When Bi₂CdSr₂ (Cmc2₁) is calculated with DFT (PBEsol) (remark: without LO-TO splitting), the highest-frequency Γ mode without LO–TO splitting is 146 cm^-1.
When BHfNNb (R3m) (lattice parameters set to HfNbCN values) is calculated with DFT (PBEsol), the density of states within about 0.2 eV of the Fermi energy is 0.354 states/eV per atom, the mean Fermi velocity ⟨vF⟩ is 5.627 10⁵ m/s, the polarization-averaged intraband plasma energy is 5.404 eV, the ħω_p,ab is 5.336 eV, the bare c-axis plasma frequency ωp,c is 5.538 eV and the product of resistivity and electron mean free path, averaged over directions is 10.22 10⁻¹⁶ Ω m².